DFT results

Compound & Method & Singlet TS entropy relative to isolated reactants (T = 298 K, p = 1 bar) [J/(mol K)] & ΔZPE‡ (singlet, relative to separated reactants) [kJ/mol] \\
\hline
protolytic ligand substitution of Al(CH3)3(g) with (CH3)2NNH2(g) that produces Al(CH3N(CH3)NH)(CH3)2(g) and releases CH4(g) & ωB97X-D3(BJ) & -181.1 & -4.1 \\
bimolecular gas-phase exchange SiBr4 + SiH(CH3)3 → SiHBr3 + SiBr(CH3)3 & ωB97X-D3(BJ) & -160.2 & 3.3 \\